Calculated properties

GdAgSeS (space group P21)
functional: DFT (r2SCAN)
net magnetization: 0.00 μ_B/atom